Computed values

[PBEsol] tetragonal Ba2LuRuO6 (P4/mmm): E_f = -2.44 eV/atom
[r²SCAN-L] tetragonal Os4Al (I4/m): average DOS within approximately ±0.2 eV of the Fermi level = 0.934 states/eV per atom
[SOGGA11] rhombohedral CuAuSn (R-3m): average DOS within approximately ±0.2 eV of the Fermi level = 0.371 states/eV per atom
[r²SCAN-L] cubic WIrCoCu (F-43m): average DOS within approximately ±0.2 eV of the Fermi level = 0.511 states/eV per atom, average Fermi velocity = 3.033 10⁵ m/s, near-EF spin polarization = 75.37 %, max. atomic spin moment ms = 1.123 μ_B
[mBEEF] tetragonal Sn3SeTe2 (I4/mmm), 3 GPa: calculated electronic band gap = 0.00 eV
[OFR2] tetragonal Zn3BN3 (P4/mmm): average DOS within approximately ±0.2 eV of the Fermi level = 0.065 states/eV per atom
[HSE06] triclinic Ag3AuCd2O8 (P-1), biaxial ε∥ = -2.4%, (010) plane: calculated electronic band gap = 2.09 eV
[r2SCAN] tetragonal Ca3HfCrO7 (I4mm): calculated electronic band gap = 0.00 eV